Relaxed structures from a DFT study of Sn on Zn's site at the perfect basal screw dislocation in ZnO (P63mc)

They can include metastable forms and reference structures, such as a clean host or a free molecule. Learned potentials proposed many of the starting structures, and made any amorphous part.

The defect in the perfect supercell (O288SnZn287, charge +1, net moment 1 μB), relaxed in r2SCAN:
576
Lattice="16.8108 -15.6338 0 16.8108 15.6338 0 0 0 12.941" pbc="T T T"
O 18.679 -13.688 -0.001
Zn 14.933 -13.026 -0.001
O 14.955 -11.061 0
O 20.54 -11.049 -0.001
Zn 13.079 -10.43 0
Zn 18.678 -10.397 -0.001
O 13.088 -8.457 0
O 24.268 -8.457 -0.001
O 18.677 -8.437 -0.001
Zn 9.358 -7.837 0
Zn 14.948 -7.811 0
Zn 20.546 -7.804 -0.001
O 9.359 -5.858 0
O 26.136 -5.854 0
O 14.953 -5.84 0
O 20.544 -5.834 0
Zn 7.495 -5.24 0
Zn 13.085 -5.216 0
Zn 18.678 -5.2 0
Zn 24.271 -5.216 0
O 7.488 -3.257 -0.001
O 29.868 -3.253 0
O 13.084 -3.24 0
O 18.678 -3.226 0
O 24.272 -3.24 0
Zn 3.794 -2.741 0
Zn 9.362 -2.628 0
Zn 14.95 -2.604 0
Zn 20.545 -2.599 0
Zn 26.137 -2.619 0
O 3.769 -0.663 -0.001
O 31.756 -0.653 0
O 9.355 -0.648 0
O 14.948 -0.627 0
O 20.547 -0.623 0
O 26.148 -0.641 0
Sn 1.869 -0.06 0
Zn 7.502 -0.017 -0.001
Zn 13.082 -0.006 0
Zn 18.68 0.006 0
Zn 24.279 -0.006 0
Zn 29.859 -0.022 0
O 7.462 1.958 -0.001
O 13.072 1.972 -0.001
O 18.679 1.985 0
O 24.286 1.972 0
O 29.896 1.953 -0.001
Zn 9.339 2.591 -0.001
Zn 14.94 2.604 0
Zn 20.547 2.609 0
Zn 26.154 2.591 -0.001
O 9.325 4.566 -0.001
O 14.937 4.585 0
O 20.547 4.59 0
O 26.163 4.569 0
Zn 7.464 5.204 -0.001
Zn 13.064 5.195 0
Zn 18.68 5.218 0
Zn 24.294 5.196 0
O 13.062 7.176 0
O 18.681 7.205 0
O 24.298 7.176 0
Zn 9.327 7.803 -0.001
Zn 14.927 7.794 0
Zn 20.552 7.816 0
O 14.924 9.779 0
O 20.549 9.815 0
Zn 13.049 10.397 0
Zn 18.68 10.408 0
O 18.681 12.458 0
Zn 14.914 12.992 0
O 15.884 -13.68 1.614
O 12.156 -11.069 1.617
O 17.75 -11.049 1.614
Zn 15.87 -10.409 1.618
Zn 21.481 -10.409 1.626
O 10.29 -8.462 1.618
O 15.883 -8.445 1.617
O 21.471 -8.445 1.617
Zn 12.154 -7.828 1.618
Zn 17.746 -7.803 1.619
Zn 23.343 -7.818 1.617
O 6.556 -5.856 1.619
O 12.157 -5.852 1.618
O 17.749 -5.833 1.618
O 23.339 -5.845 1.617
Zn 10.291 -5.23 1.619
Zn 15.881 -5.206 1.619
Zn 21.476 -5.206 1.619
Zn 27.066 -5.229 1.619
O 4.692 -3.255 1.633
O 10.287 -3.251 1.618
O 27.069 -3.25 1.618
O 15.881 -3.231 1.618
O 21.475 -3.231 1.618
Zn 6.575 -2.643 1.623
Zn 12.154 -2.615 1.618
Zn 17.747 -2.598 1.618
Zn 23.342 -2.608 1.618
Zn 28.931 -2.631 1.621
O 0.915 -0.663 1.643
O 6.565 -0.659 1.616
O 12.15 -0.638 1.618
O 17.747 -0.622 1.617
O 23.346 -0.63 1.617
O 28.949 -0.65 1.619
Zn 10.287 -0.016 1.619
Zn 15.88 0.002 1.617
Zn 21.48 0.003 1.617
Zn 27.075 -0.016 1.619
Zn 32.582 -0.004 1.646
O 4.662 1.953 1.615
O 10.266 1.962 1.617
O 15.876 1.981 1.616
O 21.482 1.981 1.616
O 27.091 1.961 1.617
Zn 6.552 2.599 1.621
Zn 12.137 2.593 1.617
Zn 17.744 2.609 1.616
Zn 23.351 2.6 1.617
Zn 28.952 2.59 1.617
O 6.524 4.567 1.616
O 12.129 4.571 1.617
O 17.743 4.591 1.615
O 23.354 4.58 1.617
Zn 10.262 5.195 1.617
Zn 15.873 5.206 1.617
Zn 21.487 5.207 1.616
Zn 27.095 5.195 1.618
O 10.257 7.172 1.617
O 15.875 7.191 1.618
O 21.488 7.192 1.613
Zn 12.124 7.796 1.618
Zn 17.74 7.815 1.618
Zn 23.366 7.794 1.618
O 12.124 9.776 1.618
O 17.74 9.814 1.616
Zn 15.848 10.381 1.621
Zn 21.505 10.382 1.633
O 15.851 12.378 1.621
Zn 17.708 -12.984 1.682
Zn 4.75 -0.005 1.689
Zn 17.714 12.892 1.662
O 18.68 -13.681 3.229
Zn 14.933 -13.035 3.246
O 14.955 -11.067 3.232
O 20.541 -11.062 3.232
Zn 13.081 -10.433 3.236
Zn 18.682 -10.408 3.244
O 13.088 -8.46 3.235
O 24.267 -8.46 3.234
O 18.677 -8.444 3.234
Zn 9.356 -7.837 3.236
Zn 14.95 -7.816 3.238
Zn 20.545 -7.809 3.238
O 9.358 -5.858 3.236
O 26.135 -5.856 3.235
O 14.954 -5.843 3.236
O 20.544 -5.838 3.236
Zn 7.494 -5.239 3.24
Zn 13.086 -5.218 3.236
Zn 18.679 -5.203 3.237
Zn 24.27 -5.218 3.236
O 7.491 -3.257 3.241
O 29.866 -3.258 3.238
O 13.085 -3.242 3.236
O 18.678 -3.229 3.236
O 24.271 -3.242 3.236
Zn 3.75 -2.643 3.249
Zn 9.362 -2.628 3.238
Zn 14.95 -2.605 3.236
Zn 20.544 -2.601 3.236
Zn 26.137 -2.62 3.236
O 3.732 -0.654 3.229
O 9.354 -0.649 3.236
O 14.949 -0.628 3.235
O 20.547 -0.624 3.234
O 26.146 -0.642 3.235
Zn 7.499 -0.023 3.248
Zn 13.082 -0.008 3.236
Zn 18.68 0.005 3.234
Zn 24.278 -0.007 3.235
Zn 29.856 -0.022 3.247
O 7.465 1.953 3.235
O 13.071 1.971 3.235
O 18.679 1.984 3.233
O 24.286 1.971 3.234
O 29.891 1.954 3.234
Zn 3.742 2.608 3.244
Zn 9.339 2.589 3.236
Zn 14.94 2.6 3.234
Zn 20.547 2.606 3.234
Zn 26.154 2.591 3.234
O 9.326 4.565 3.234
O 14.936 4.581 3.233
O 20.549 4.588 3.233
O 26.162 4.568 3.235
Zn 7.463 5.2 3.237
Zn 13.065 5.194 3.235
Zn 18.679 5.207 3.233
Zn 24.294 5.195 3.236
O 13.062 7.174 3.235
O 18.678 7.192 3.231
O 24.297 7.175 3.236
Zn 9.326 7.801 3.235
Zn 14.928 7.792 3.238
Zn 20.554 7.793 3.239
O 14.926 9.776 3.24
O 20.554 9.78 3.24
Zn 13.052 10.394 3.238
O 31.736 -0.662 3.253
Zn 1.892 -0.006 3.331
Zn 18.687 10.379 3.253
O 18.689 12.377 3.251
Zn 14.913 12.988 3.253
O 15.882 -13.679 4.849
O 17.749 -11.067 4.849
O 4.663 1.949 4.848
Zn 17.742 -13.034 4.865
O 12.155 -11.07 4.852
Zn 15.879 -10.427 4.854
Zn 21.477 -10.428 4.856
O 10.289 -8.463 4.853
O 15.884 -8.456 4.852
O 21.471 -8.456 4.852
Zn 12.154 -7.83 4.854
Zn 17.746 -7.812 4.855
Zn 23.34 -7.824 4.853
O 6.55 -5.858 4.854
O 12.157 -5.854 4.853
O 17.749 -5.84 4.853
O 23.338 -5.85 4.853
Zn 10.291 -5.23 4.854
Zn 15.883 -5.209 4.854
Zn 21.475 -5.209 4.854
Zn 27.065 -5.231 4.854
O 4.683 -3.256 4.856
O 10.289 -3.252 4.855
O 27.067 -3.253 4.854
O 15.882 -3.234 4.853
O 21.474 -3.234 4.853
Zn 6.556 -2.635 4.856
Zn 12.155 -2.617 4.854
Zn 17.747 -2.6 4.853
Zn 23.34 -2.61 4.853
Zn 28.93 -2.632 4.858
O 0.914 -0.665 4.863
O 6.54 -0.653 4.85
O 28.938 -0.653 4.858
O 12.149 -0.639 4.854
O 17.748 -0.623 4.852
O 23.345 -0.632 4.852
Zn 4.683 -0.026 4.867
Zn 10.285 -0.017 4.856
Zn 15.881 0 4.852
Zn 21.479 0 4.852
Zn 27.07 -0.016 4.855
Zn 32.667 -0.019 4.867
O 10.267 1.961 4.852
O 15.875 1.979 4.851
O 21.482 1.979 4.851
O 27.089 1.961 4.852
Zn 6.537 2.588 4.854
Zn 12.137 2.592 4.853
Zn 17.744 2.604 4.851
Zn 23.352 2.596 4.852
Zn 28.952 2.589 4.854
O 6.526 4.562 4.851
O 12.13 4.57 4.852
O 17.744 4.584 4.851
O 23.357 4.575 4.853
Zn 10.262 5.193 4.853
Zn 15.871 5.196 4.853
Zn 21.489 5.197 4.853
Zn 27.095 5.194 4.853
O 10.257 7.17 4.852
O 15.87 7.177 4.853
O 21.491 7.178 4.853
Zn 12.124 7.794 4.853
Zn 17.738 7.791 4.856
Zn 23.362 7.795 4.854
O 12.123 9.773 4.854
O 17.736 9.776 4.856
Zn 15.864 10.387 4.857
Zn 21.497 10.393 4.859
O 15.869 12.372 4.855
Zn 17.732 12.983 4.869
O 18.68 -13.686 6.469
Zn 14.941 -13.042 6.47
O 14.954 -11.07 6.47
O 20.542 -11.072 6.47
Zn 13.083 -10.436 6.47
Zn 18.679 -10.425 6.47
O 13.088 -8.461 6.47
O 18.677 -8.455 6.47
O 24.267 -8.463 6.47
Zn 9.355 -7.837 6.471
Zn 14.95 -7.821 6.47
Zn 20.543 -7.817 6.47
O 9.356 -5.858 6.47
O 26.134 -5.858 6.47
O 14.955 -5.847 6.471
O 20.544 -5.844 6.47
Zn 7.491 -5.237 6.47
Zn 13.087 -5.22 6.471
Zn 18.679 -5.205 6.47
Zn 24.269 -5.221 6.47
O 7.487 -3.256 6.47
O 29.872 -3.259 6.471
O 13.086 -3.244 6.47
O 18.678 -3.231 6.471
O 24.269 -3.244 6.471
Zn 3.743 -2.64 6.47
Zn 9.356 -2.627 6.47
Zn 14.951 -2.606 6.471
Zn 20.544 -2.601 6.471
Zn 26.134 -2.621 6.471
O 3.728 -0.656 6.47
O 31.738 -0.658 6.47
O 9.344 -0.647 6.47
O 14.949 -0.629 6.47
O 20.547 -0.624 6.471
O 26.141 -0.643 6.471
Zn 1.865 -0.027 6.47
Zn 7.482 -0.024 6.47
Zn 13.082 -0.009 6.47
Zn 18.68 0.003 6.471
Zn 24.274 -0.008 6.471
Zn 29.869 -0.021 6.47
O 7.464 1.953 6.469
O 13.071 1.969 6.47
O 18.678 1.982 6.47
O 24.285 1.97 6.47
O 29.892 1.956 6.47
Zn 3.739 2.59 6.469
Zn 9.335 2.588 6.47
Zn 14.94 2.597 6.47
Zn 20.548 2.6 6.47
Zn 26.152 2.591 6.47
O 9.326 4.564 6.47
O 14.935 4.576 6.47
O 20.55 4.58 6.47
O 26.162 4.568 6.47
Zn 7.462 5.196 6.47
Zn 13.065 5.193 6.47
Zn 18.681 5.197 6.47
Zn 24.294 5.195 6.47
O 13.061 7.172 6.47
O 18.682 7.18 6.47
O 24.297 7.174 6.47
Zn 9.325 7.799 6.47
Zn 14.928 7.791 6.47
Zn 20.553 7.793 6.47
O 14.927 9.773 6.47
O 20.55 9.777 6.47
Zn 13.056 10.394 6.47
Zn 18.682 10.386 6.47
O 18.686 12.371 6.47
Zn 14.923 12.995 6.471
O 15.883 -13.679 8.09
Zn 17.742 -13.034 8.074
O 12.155 -11.07 8.088
O 17.749 -11.067 8.09
Zn 15.879 -10.427 8.086
Zn 21.477 -10.428 8.083
O 10.289 -8.463 8.088
O 15.884 -8.456 8.088
O 21.471 -8.456 8.087
Zn 12.154 -7.83 8.087
Zn 17.746 -7.812 8.085
Zn 23.34 -7.824 8.087
O 6.551 -5.858 8.087
O 12.157 -5.854 8.088
O 17.749 -5.84 8.088
O 23.338 -5.85 8.088
Zn 10.291 -5.23 8.086
Zn 15.882 -5.209 8.087
Zn 21.475 -5.209 8.087
Zn 27.065 -5.231 8.087
O 4.683 -3.256 8.084
O 10.289 -3.252 8.085
O 27.067 -3.253 8.087
O 15.882 -3.234 8.088
O 21.474 -3.234 8.088
Zn 6.556 -2.635 8.084
Zn 12.155 -2.617 8.087
Zn 17.747 -2.6 8.088
Zn 23.34 -2.61 8.088
Zn 28.93 -2.632 8.084
O 0.914 -0.665 8.078
O 6.54 -0.653 8.09
O 28.938 -0.653 8.083
O 12.149 -0.639 8.087
O 17.748 -0.623 8.089
O 23.345 -0.632 8.089
Zn 4.683 -0.026 8.073
Zn 10.285 -0.017 8.084
Zn 15.881 0 8.088
Zn 21.479 0 8.089
Zn 27.07 -0.016 8.086
Zn 32.667 -0.019 8.074
O 4.663 1.949 8.09
O 10.267 1.961 8.087
O 15.875 1.979 8.089
O 21.482 1.979 8.089
O 27.089 1.961 8.088
Zn 6.537 2.588 8.085
Zn 12.137 2.592 8.087
Zn 17.744 2.604 8.089
Zn 23.351 2.596 8.088
Zn 28.952 2.589 8.086
O 6.526 4.562 8.088
O 12.13 4.57 8.088
O 17.744 4.584 8.09
O 23.357 4.575 8.088
Zn 10.262 5.193 8.087
Zn 15.871 5.196 8.088
Zn 21.488 5.197 8.088
Zn 27.095 5.194 8.088
O 10.257 7.17 8.088
O 15.87 7.177 8.087
O 21.491 7.178 8.088
Zn 12.124 7.794 8.087
Zn 17.738 7.791 8.085
Zn 23.362 7.794 8.087
O 12.123 9.773 8.086
O 17.736 9.776 8.085
Zn 15.864 10.388 8.084
Zn 21.497 10.393 8.081
O 15.869 12.372 8.086
Zn 17.732 12.983 8.071
Zn 1.892 -0.006 9.61
O 18.68 -13.681 9.709
Zn 14.933 -13.035 9.693
O 14.955 -11.067 9.708
O 20.541 -11.062 9.707
Zn 13.081 -10.433 9.705
Zn 18.682 -10.408 9.696
O 13.088 -8.46 9.706
O 24.267 -8.46 9.705
O 18.677 -8.444 9.705
Zn 9.356 -7.837 9.705
Zn 14.95 -7.816 9.702
Zn 20.545 -7.809 9.702
O 9.358 -5.858 9.705
O 26.135 -5.856 9.706
O 14.954 -5.843 9.705
O 20.544 -5.838 9.705
Zn 7.494 -5.239 9.7
Zn 13.086 -5.218 9.705
Zn 18.679 -5.203 9.704
Zn 24.27 -5.218 9.704
O 7.491 -3.257 9.698
O 29.866 -3.258 9.703
O 13.085 -3.242 9.705
O 18.678 -3.229 9.706
O 24.271 -3.242 9.706
Zn 3.75 -2.644 9.691
Zn 9.362 -2.628 9.702
Zn 14.95 -2.605 9.705
Zn 20.544 -2.601 9.706
Zn 26.137 -2.62 9.705
O 3.732 -0.654 9.711
O 31.737 -0.661 9.688
O 9.354 -0.649 9.704
O 14.948 -0.628 9.706
O 20.547 -0.624 9.707
O 26.146 -0.642 9.706
Zn 7.499 -0.023 9.692
Zn 13.082 -0.008 9.705
Zn 18.68 0.005 9.707
Zn 24.278 -0.007 9.706
Zn 29.856 -0.022 9.694
O 7.465 1.953 9.704
O 13.071 1.971 9.705
O 18.679 1.984 9.707
O 24.286 1.971 9.707
O 29.891 1.954 9.706
Zn 3.742 2.607 9.694
Zn 9.339 2.589 9.703
Zn 14.94 2.6 9.706
Zn 20.547 2.606 9.707
Zn 26.154 2.591 9.706
O 9.326 4.565 9.706
O 14.936 4.581 9.708
O 20.549 4.588 9.708
O 26.162 4.568 9.706
Zn 7.463 5.2 9.703
Zn 13.065 5.194 9.706
Zn 18.679 5.207 9.707
Zn 24.294 5.195 9.705
O 13.062 7.174 9.706
O 18.678 7.192 9.709
O 24.297 7.175 9.705
Zn 9.326 7.801 9.705
Zn 14.928 7.792 9.702
Zn 20.554 7.793 9.702
O 14.926 9.776 9.701
O 20.554 9.78 9.7
Zn 13.052 10.394 9.703
Zn 18.687 10.379 9.688
O 18.689 12.377 9.689
Zn 14.913 12.988 9.688
O 15.884 -13.68 11.326
Zn 17.707 -12.984 11.256
O 12.156 -11.069 11.324
O 17.75 -11.049 11.326
Zn 15.87 -10.409 11.322
Zn 21.481 -10.409 11.314
O 10.29 -8.462 11.323
O 15.883 -8.445 11.323
O 21.471 -8.445 11.322
Zn 12.154 -7.828 11.322
Zn 17.746 -7.803 11.32
Zn 23.343 -7.818 11.322
O 6.556 -5.856 11.322
O 12.157 -5.852 11.323
O 17.749 -5.833 11.323
O 23.339 -5.845 11.323
Zn 10.291 -5.23 11.322
Zn 15.881 -5.206 11.322
Zn 21.476 -5.206 11.322
Zn 27.066 -5.229 11.322
O 4.692 -3.255 11.307
O 10.287 -3.251 11.322
O 27.069 -3.25 11.323
O 15.881 -3.231 11.323
O 21.475 -3.231 11.323
Zn 6.575 -2.643 11.317
Zn 12.154 -2.615 11.323
Zn 17.747 -2.598 11.323
Zn 23.342 -2.608 11.323
Zn 28.931 -2.631 11.32
O 0.916 -0.663 11.298
O 6.565 -0.659 11.324
O 12.15 -0.638 11.323
O 17.747 -0.622 11.324
O 23.346 -0.63 11.324
O 28.949 -0.65 11.321
Zn 4.75 -0.005 11.251
Zn 10.287 -0.016 11.321
Zn 15.88 0.002 11.323
Zn 21.48 0.003 11.324
Zn 27.075 -0.016 11.322
Zn 32.582 -0.004 11.295
O 4.662 1.953 11.323
O 10.266 1.962 11.322
O 15.876 1.981 11.324
O 21.482 1.981 11.324
O 27.091 1.961 11.323
Zn 6.552 2.599 11.317
Zn 12.137 2.593 11.323
Zn 17.744 2.609 11.324
Zn 23.351 2.6 11.323
Zn 28.952 2.59 11.323
O 6.524 4.567 11.324
O 12.129 4.571 11.323
O 17.743 4.591 11.326
O 23.354 4.58 11.323
Zn 10.262 5.195 11.323
Zn 15.873 5.206 11.323
Zn 21.487 5.207 11.325
Zn 27.095 5.195 11.323
O 10.257 7.172 11.323
O 15.875 7.191 11.323
O 21.488 7.192 11.327
Zn 12.124 7.796 11.322
Zn 17.74 7.815 11.322
Zn 23.366 7.794 11.323
O 12.124 9.776 11.323
O 17.74 9.814 11.325
Zn 15.848 10.381 11.319
Zn 21.505 10.382 11.308
O 15.851 12.379 11.32
Zn 17.714 12.893 11.279
Zn 3.812 2.65 12.939
